Computed values

According to HISS, In-site Ir in bixbyite In2O3 (6-coordinate In site, mean In–O bond length 2.18 Å, spin-only moments 2 μB (charge +2) and 1 μB (charge +1)) (remark: such values missed their lab check) has a vertical transition energy for radiative electron capture, initial charge state +2 of 1.16 eV and an E_opt (vertical), electron photoionization to the conduction band from charge +1 of 2.93 eV. At the r²SCAN+rVV10 level, a single Mg atom adsorbed on Ni(100) (remark: this method missed its lab check on metal adatoms) shows an E_ad, free-atom reference (negative for exothermic adsorption) of -2.679 eV.